First-principles data

[r2SCAN meta-GGA] Cu2CdSiTe4 (Aem2): density of states within about 0.4 eV of the Fermi level = 0.244 states/eV per atom, shear modulus (Hill average) = 18.86 GPa, Young's modulus (Hill average) = 50.18 GPa, Poisson's ratio (Hill average) = 0.330, longitudinal speed of sound in a polycrystal = 3.613 km/s, transverse speed of sound in a polycrystal = 1.818 km/s
[GGA-PBEsol] Sc3SnO2 (P63/mmc): density of states within about 0.4 eV of the Fermi level = 0.488 states/eV per atom, shear modulus (Hill average) = 81.02 GPa, Young's modulus (Hill average) = 201.7 GPa, elastic constant C11 = 235.5 GPa, elastic constant C12 = 69.60 GPa, elastic constant C13 = 88.49 GPa
[HSE06+D3(BJ)] Hf3TaS2Te5Se (Pm): density of states within about 0.4 eV of the Fermi level = 0.289 states/eV per atom
[LAK] V4GaS8 (F-43m): density of states within about 0.4 eV of the Fermi level = 0.654 states/eV per atom